{"formula": "wurtzite Al0.75Sc0.25N with silicon substituted on 12.5% of cation sites and a compensating cation-vacancy concentration of 4.17% of cation sites", "case": "zero external stress, single Al28Sc12Si6N48 SQS cell, lowest-lying free (unconstrained) switching path found, 48-f.u. cell", "xc": "LDA", "remark": "not checked against measurements", "ferroelectric switching energy barrier [meV per formula unit]": 64.8}
{"formula": "third intermediate in the aqueous cleavage of the Si-O bond of SiF3-OSiH3 (a cluster model of SiO2) by HCl", "case": "3 further explicit waters, etchant at 1 mol/L, its parts already together, associative path; at this point: adduct", "xc": "ωB97M-V/SMD//B3LYP-D4", "Wiberg bond order (WBO) of the silicon–oxygen bond to the leaving group": 0.40, "intrinsic atomic orbital (IAO) charge on the Si center [e]": 1.84, "leaving-oxygen IAO charge [e]": -0.83, "Si-Cl Wiberg bond order (new bond)": 0.67}
{"formula": "neutral Cu atom interacting with a neutral Pb atom in vacuum", "case": "lowest-energy state found, with respect to the isolated atoms", "xc": "scalar-relativistic LDA", "remark": "not checked against measurements; lacks spin-orbit coupling, which matters here", "interatomic potential at 1 Å [eV]": 195.3, "interatomic potential at 1.1 Å [eV]": 122.5, "interatomic potential at 1.2 Å [eV]": 76.30, "interatomic potential at 1.3 Å [eV]": 47.52, "interatomic potential at 1.4 Å [eV]": 29.43, "interatomic potential at 1.5 Å [eV]": 17.90}
{"formula": "amorphous oxide of Ga and Zn in the atomic ratio 5:1", "case": "O atom (bonded to 3 Ga at 1.81 to 1.96 Å), defect-free, melt-quenched sample 1", "xc": "r2SCAN", "remark": "such values missed their lab check; a learned potential made the glass; the sign means little, as η is near 1", "¹⁷O quadrupolar coupling constant C_Q [MHz]": 5.14, "asymmetry ηQ of the quadrupole coupling tensor": 0.90}
{"formula": "gaseous HSCH2CH2SH", "case": "name: 1,2-ethanedithiol", "xc": "ωB97M-V without VV10//ωB97X-D3(BJ)", "remark": "not checked against measurements", "isotropic static electronic polarizability [Å3]": 10.3}
{"formula": "freestanding HfO2 membrane with (001) faces and 4 cation layers, derived from the monoclinic P21/c polymorph", "case": "clean slab", "xc": "r2SCAN+rVV10", "remark": "not checked against measurements", "surface energy σ (mean of both faces) [J/m²]": 2.0, "total energy relative to the bulk m-phase (P21/c) [meV per cation]": 823.3, "magnitude of the vacuum-level offset between the two faces [eV]": 0.00}
{"formula": "atomic Mo adsorbed on Mo/Si-terminated tetragonal MoSi2(110)", "xc": "optB88-vdW//rev-vdW-DF2", "remark": "the same calculation in rev-vdW-DF2 missed its lab check", "ΔE_form vs. Mo(s) [eV]": 1.80}
{"formula": "(0001)-oriented hexagonal La2O3 with a hydroxylated surface carrying 10.0 OH sites per nm²", "case": "adsorbed product of the step O-H* + Hf(NMe2)4 → O-Hf(NMe2)3* + HNMe2, coverage = 0.83/nm2", "xc": "r2SCAN on r2SCAN+rVV10 geometries", "remark": "one of several forms of this termination; the surface is metastable, as it has a lower form; the product may have lower forms", "ΔE_vac (adsorbate-covered minus adsorbate-free surface) [eV]": 0.88}